DFT results

| Crystal | Symmetry | System | Functional | Remark | Result |
|---|---|---|---|---|---|
| crystalline SiGe (F-43m) containing 6.25 O_Ge impurities per hundred Ge sites (1.5×10²¹ cm⁻³) | - | ordered alloy, periodic array of neutral dopants, at the undoped r2SCAN lattice, site symmetry mm2, no spin-orbit coupling | HSE06 on r2SCAN geometries | not checked against measurements; the host is distorted throughout the cell | theoretical Eg between filled and empty bands (doped supercell, sampled k-points) 0.437 eV |
| SiH₃Cl(a) → SiH₂Cl(a) + H(a) on Si-terminated TaSi₂(101̄2) predosed to a coverage of 7.9 Br atoms/nm² | - | periodic surface cell of 1.53 square nanometres | harmonic transition-state theory on r2SCAN+rVV10//rev-vdW-DF2 | the same calculation in rev-vdW-DF2 missed its lab check on clean surfaces' barriers; the surface itself rearranges; the layer rearranges into a higher form than its reference, and a lower one may exist; an adsorbed state may be short-lived; the layer has a lower arrangement that the search missed; may include a further rebuilding of the surface | log10 kb (s⁻¹ per site, unit coverages) at 300 °C 4.0 |
| zinc-blende gallium(III) arsenide | F4̄3m | Pt interstitial (Ptᵢ), charge +1, spin 1/2, about C1 symmetry, nucleus: As with 4 Ga at 2.46 to 2.54 Å and 1 Pt at 2.62 Å, 4.28 Å from the atom with the most spin | HSE06 | the isotropic part lacks core polarization; in a test radical the isotropic part was over 25% off the all-electron value | smallest-magnitude principal value of the ⁷⁵As hyperfine tensor -15.0 MHz; intermediate-magnitude principal value of the ⁷⁵As hyperfine tensor -20.1 MHz; ⁷⁵As principal hyperfine coupling constant of largest magnitude 35.3 MHz |
| zircon (ZrSiO₄) | - | F–P defect pair (F_O–P_Si), charge +1, spin 1/2, about Cs symmetry, nucleus: O with 1 Si at 1.64 Å and 2 Zr at 2.15 to 2.29 Å, 2.79 Å from the atom with the most spin, mean of 2 alike | r2SCAN on HSE06 geometries | this charge is never the stable one | e²qQ/h for ¹⁷O -2.50 MHz; local spin population from Voronoi analysis 0.053 electrons |